Simulation summary

Q: What does r²SCAN+U+rVV10 give for Cl9K3V2 [P6_3/mmc, #194] (remark: Some of its fitted couplings may be false, so none of these values can be relied on)?
A: The asymptotic Curie temperature is 1.3 K.

Q: What does r²SCAN give for Au5La8Rh [I-4, #82]?
A: The ⟨q_Bader⟩(La) is 1.32 e, the ⟨q_Bader⟩(Rh) is -1.89 e and the ⟨q_Bader⟩(Au) is -1.74 e.

Task: estimate the r²SCAN result for Ba6In2N [Fm-3m].
Answer: average QTAIM atomic volume of Ba 34.5 Å³, average QTAIM atomic volume of In 65.1 Å³ and average QTAIM atomic volume of N 18.3 Å³

Task: estimate the r²SCAN result for Al3Pd2Sm [P6/mmm, #191].
Answer: incompressibility 121 GPa

Q: What does r²SCAN+rVV10 give for Cs3Rb3Se4Te2 [P-62m, #189]?
A: The occupation n_5p per Te atom is 4.8, the DOS-weighted average of E − E_VBM over occupied Te 5p states is -1.37 eV, the occupation n_4p per Se atom is 4.8 and the DOS-weighted average of E − E_VBM over occupied Se 4p states is -1.68 eV.

Task: estimate the r²SCAN shifted to the HSE06 gap result for SrRh2(SeO3)4 [P2/m].
Answer: n (λ = 589 nm, E at 43° to c) 2.07, refractive index at 589 nm for light polarized at 42° to a 2.09 and refractive index n along [010] at λ = 589 nm 2.14

Q: What does r²SCAN give for Nb2V3Mo6 [C2/m]?
A: The shear modulus G is 80.9 GPa, the Young modulus is 217 GPa, the Poisson's ratio ν is 0.34, the mass per unit volume is 8.99 g/cm³, the bulk modulus B is 232 GPa and the A_U is 0.65.

Q: What does r²SCAN give for Ba3CaN6Pa2 [C2/m, #12]?
A: The electron band mass is 0.48 m_e.